1. GaTaO2 [Cmcm]: r2SCAN V/N 15 Å^3/atom
2. Li2FeO6P [P2_1/m, #11]: r2SCAN+U V/N 10 Å^3/atom
3. La5Ir3 [R-3m]: r2SCAN V/N 31 Å^3/atom
4. Au5La3Si2 [Cmcm, #63]: r2SCAN V/N 23 Å^3/atom
5. ZnRhTa [P4/nmm, #129]: r2SCAN V/N 15 Å^3/atom
6. NdCN2F [P-6m2, #187]: r2SCANh V/N 15 Å^3/atom
7. Al2Ge [I4/mmm, #139]: r2SCAN V/N 17 Å^3/atom
8. In2SiO3 [Pmma, #51]: r2SCAN V/N 18 Å^3/atom